Computed values

Formula	Symmetry	Case	Method	Remark	Result	measured
wurtzite GaN	P63mc	Ti on Ga's site	the study of a defect in HSE06 (with r2SCAN's lattice and size correction)	-	defect's donor level by HSE06, below the conduction-band bottom 0.21 eV; defect's deepest level by HSE06, from the nearer band edge 0.21 eV	-
Co3Sn2S2	R-3m	-	DFT (r2SCAN)	-	bulk modulus 113 GPa	-
Y2SiO4(CO3)	P-1	-	G0W0 with the Bethe-Salpeter equation (from r2SCAN)	-	theoretical optical gap by G0W0 and the Bethe-Salpeter equation 6.03 eV; energy of the lowest direct exciton by G0W0 and the Bethe-Salpeter equation 6.03 eV; theoretical binding energy of the exciton that the optical gap counts 2.11 eV	-
cubic Laves phase CaIr2	-	-	DFT (r2SCAN)	-	density 13.21 g/cm³; energy above competing phases 21 meV/atom; cohesive energy 5.97 eV/atom; states at Fermi level 0.61 per eV per atom	-
PbBiVO5	C2/m	-	derived from the study of a defect (r2SCAN, against HSE06's band edges), and from the study of self-trapping (r2SCAN, with the carrier's self-interaction removed)	-	cost of replacing a hole by a proton -1.16 eV	-
HgBeSe2	I-42d	-	hybrid DFT (HSE06)	-	theoretical least direct gap 1.89 eV; theoretical band gap with spin-orbit coupling 1.78 eV; density 6.85 g/cm³; energy above competing phases 34 meV/atom	-
TlV4O10	C2/m	-	DFT (r2SCAN)	-	density 4.65 g/cm³; energy above competing phases 2 meV/atom; cohesive energy 5.68 eV/atom; states at Fermi level 0.14 per eV per atom	-
CsCdInF6	Imma	-	hybrid DFT (HSE06)	-	theoretical least direct gap 5.41 eV	-
CaZrPd2	Fm-3m	-	DFT (r2SCAN)	-	formation energy -0.56 eV/atom	-
La3Al2O7	I4/mmm	-	DFT (r2SCAN)	-	formation energy -3.48 eV/atom	-
CoAl6Si2	P-62m	-	DFT (r2SCAN)	-	net magnetic moment 0.00 μB/atom	-
InAsS4	I-4	substitutional I on the S site (I_S)	r2SCAN+rVV10, against HSE06's band edges	-	defect's donor level, below the conduction-band bottom 1.33 eV; defect's acceptor level, above the valence-band top 1.63 eV; defect's deepest level, from the nearer band edge 1.33 eV	-
B6As	R-3m	-	DFT (r2SCAN)	-	elongation of the equilibrium shape 1.08; flatness of the equilibrium shape 1; share of the equilibrium shape on its main form of face 51 %; mean surface energy of the equilibrium shape 2.328 J/m²; formation energy of a 5 nm particle -0.034 eV per atom; sphericity of the equilibrium shape 0.92	-
ZnCN2	I-42d	(110) surface	r2SCAN+rVV10	-	semilocal electron affinity 3.10 eV; semilocal ionisation energy 6.90 eV	-
SrNiN	P42/mmc	-	DFT (r2SCAN)	-	volume 16.5 Å³/atom	-
Ca16Mg7MoBi16	P1	-	r2SCAN+rVV10	-	largest atomic moment 2.66 μB; magnetisation 0.00 T; lead of parallel spins over the best other order -2 meV per magnetic atom	-
Fe3Ir13	Amm2	-	DFT (r2SCAN)	-	shear modulus 182 GPa; Young's modulus 459 GPa	-
Tl2TiO3	Pnma	-	hybrid DFT (HSE06)	-	volume 20.0 Å³/atom	-
Ti2AlC MAX phase	P63/mmc	-	DFT (r2SCAN)	-	mean surface energy of the equilibrium shape 2.20 J/m²; share of the equilibrium shape on its main form of face 40 %; flatness of the equilibrium shape 1; elongation of the equilibrium shape 1.09; sphericity of the equilibrium shape 0.93; formation energy of a 5 nm particle -0.546 eV per atom	-
Hf3CuGa3	C2/m	-	DFT (r2SCAN)	-	bulk modulus 137 GPa	-
InIr2O6	P21/m	interstitial P	DFT (r2SCAN)	may include the filling of a band	binding energy of one added P atom 2.15 eV	-
Ca2Ag2Zn	Immm	-	DFT (r2SCAN)	-	volume 23.6 Å³/atom	-
Ag2CdGeS4	Pmn21	-	hybrid DFT (HSE06)	-	net magnetic moment 0.00 μB/atom	-
Al2SnO5	Cmcm	-	a calculation of effective masses (r2SCAN on HSE06's structure, without spin-orbit coupling)	-	distance from the electrons' edge to the other spin's 0.00 eV; electrons' distance to the next band at their edge 1.57 eV; holes' least distance to the next band, among the states near their edge 0.00 eV; hole mass in the lightest direction 1.67 mₑ; hole mass in the heaviest direction 4.89 mₑ; distance from the holes' edge to the other spin's 0.00 eV	-
(001)-oriented AgCuHgSnSe4 surface	I-4	-	DFT (r2SCAN)	-	surface energy 0.38 J/m2	-
GeO	P212121	-	DFT (r2SCAN)	-	formation energy -1.17 eV/atom	GeO (phase not stated): formation enthalpy = -248.9 kJ/mol (anhydrous black form)
(110)-oriented chalcopyrite AgGaS2 surface	I-42d	-	the study of adsorption in HSE06 (starting from r2SCAN's structures)	-	adsorption energy of CO by HSE06 -0.19 eV	-
Sc2OsZn	P4/mmm	-	r2SCAN+rVV10	-	formation energy -0.48 eV/atom	-
AlTaO4	Cmmm	-	DFT (r2SCAN)	-	density 7.29 g/cm³; energy above competing phases 57 meV/atom; cohesive energy 6.97 eV/atom	AlTaO4 (alumotantite, Pbcn): density = 7.47 g/cm³
NaTlS3	Cmc21	-	r2SCAN+rVV10	-	density 4.43 g/cm³; energy above competing phases 87 meV/atom; cohesive energy 3.02 eV/atom	-
(11-23)-oriented Ti3N2 surface	R-3c	-	DFT (r2SCAN)	on (11−23), next to Ti	energy of H2's fragments side by side in r2SCAN -2.22 eV	-
PtSn15Te16	Im-3m	-	hybrid DFT (HSE06)	-	theoretical band gap 0.00 eV	-